{"formula": "Ni3Ga2Sn2", "sg": "C2/m", "case": "(001) surface, 14.7 Å film", "xc": "DFT (PBE)", "average DOS within approximately ±0.2 eV of the Fermi level [states/eV per atom]": 0.396}
{"formula": "InGaAlAs₃", "sg": "Pmm2", "case": "Ga_In× center (site 2 of 2), 24-atom supercell, elemental reference states", "xc": "revPBE", "remark": "doubtful: it includes the strain energy of another functional's geometry", "formation enthalpy [eV]": -0.6}
{"formula": "CdZnO₂", "sg": "P3m1", "case": "(11-20) slab, t_film = 10.1 Å", "xc": "DFT (PBEsol)", "theoretical smallest valence-to-conduction band gap at the same k-point [eV]": 0.652}
{"formula": "Sc₂AlN₃", "sg": "Immm", "case": "(001) slab, t_film = 9.2 Å", "xc": "DFT (PBE)", "E_surf [J/m2]": 2.5}
{"formula": "ilmenite-type NaNbO3", "sg": "R-3", "case": "(10-11) surface, 13.3 Å film", "xc": "DFT (PBEsol)", "average nearest-neighbor distance [Å]": 1.965, "geometric slab thickness excluding atomic radii [Å]": 12.82, "minimum nearest-neighbour distance [Å]": 1.769}
{"formula": "Se", "sg": "Pbam", "case": "(110) slab, t_film = 18.1 Å", "xc": "r2SCAN+D4", "remark": "doubtful: it includes the strain energy of another functional's geometry", "E_surf [J/m2]": 0.0, "experiment": "Se (P3121): mean surface energy 0.291 J/m² (sessile drop)"}
{"formula": "YZnGaO₄", "sg": "R3m", "case": "Ag_Zn center, 1 of 4 replaced", "xc": "DFT (PBEsol)", "a [Å]": 3.478, "unit cell dimension c [Å]": 25.03, "mean dopant-site bond length (CN = 4) [Å]": 2.200, "change in average atomic volume [%]": 1.928}
{"formula": "In2Ga2AlP5", "sg": "R3m", "xc": "PET-OMat-S+D3(BJ) (machine-learned potential)", "bulk modulus K [GPa]": 75}